[PET-OMat-S (machine-learned potential)] BeNaAgSiSe₄ [I-4, no. 82]: elastic constant C44 = 18.93 GPa, highest zone-centre vibration of the computed cell = 473.0 cm⁻¹, Poisson's ratio (Hill average) = 0.365, longitudinal speed of sound in a polycrystal = 3.797 km/s, transverse speed of sound in a polycrystal = 1.753 km/s, elastic Debye temperature = 205.0 K
[PET-OMAD-S (machine-learned potential)] BeCu₂SiS₄ [I-42m, no. 121]: elastic constant C44 = 62.89 GPa, Poisson's ratio (Hill average) = 0.295, longitudinal speed of sound in a polycrystal = 6.384 km/s, transverse speed of sound in a polycrystal = 3.442 km/s, elastic Debye temperature = 451.6 K
[PET-OMAD-S (machine-learned potential)] HgBe₂S₂Se [R3m, no. 160]: elastic constant C44 = 31.23 GPa, Poisson's ratio (Hill average) = 0.299, longitudinal speed of sound in a polycrystal = 4.495 km/s, transverse speed of sound in a polycrystal = 2.407 km/s, elastic Debye temperature = 304.7 K
[MACE-MPA-0 (machine-learned potential)] TiNiIn [P-62m]: elastic constant C44 = 66.89 GPa, highest zone-centre vibration of the computed cell = 228.4 cm⁻¹, Poisson's ratio (Hill average) = 0.349, longitudinal speed of sound in a polycrystal = 4.953 km/s, transverse speed of sound in a polycrystal = 2.386 km/s, elastic Debye temperature = 316.2 K
[PET-OMAD-S (machine-learned potential)] Hg₆ZnS₂Se₅ [R3m, no. 160]: elastic constant C44 = 13.03 GPa, Poisson's ratio (Hill average) = 0.372, longitudinal speed of sound in a polycrystal = 3.092 km/s, transverse speed of sound in a polycrystal = 1.397 km/s, elastic Debye temperature = 156.7 K
[PET-OMat-S (machine-learned potential)] CdHg₄Zn₃Se₈ [R3m, no. 160]: elastic constant C44 = 16.62 GPa, Poisson's ratio (Hill average) = 0.325, longitudinal speed of sound in a polycrystal = 3.289 km/s, transverse speed of sound in a polycrystal = 1.674 km/s, elastic Debye temperature = 184.1 K
[r2SCAN meta-GGA] ZrGeO4 [I41/amd]: elastic constant C44 = 91.62 GPa, highest zone-centre vibration of the computed cell = 905.5 cm⁻¹, Poisson's ratio (Hill average) = 0.314, longitudinal speed of sound in a polycrystal = 7.897 km/s, transverse speed of sound in a polycrystal = 4.115 km/s, elastic Debye temperature = 602.0 K
[HISS] Cd₂Ge [Fm-3m, no. 225]: elastic constant C44 = 23.48 GPa, Poisson's ratio (Hill average) = 0.333, longitudinal speed of sound in a polycrystal = 3.450 km/s, transverse speed of sound in a polycrystal = 1.725 km/s, elastic Debye temperature = 202.4 K